Simulation summary

| Formula | System | Functional | Remark | E_TS relative to the separated reactants [eV] | Transition-state energy relative to the adsorbed state [eV] | Reaction energy to the adsorbed products, relative to the separated reactants [eV] |
|---|---|---|---|---|---|---|
| methylated amorphous SiO2 with 2.8 Si-CH3/nm² and 1.4 OH/nm² (model of SiOCH) | reaction [CO2]H* + RuO4 → [CO2]ORuO2(OH)* at a full inhibitor layer of HCOOH (bound by HCOOH + OH* → CHO2* + H2O; 1.4 per nm²), 1.45 nm² supercell | r2SCAN+rVV10 | not checked against measurements; one patch of a glass that a learned potential made; the slab may have a lower form | 0.34 | 0.90 | -1.98 |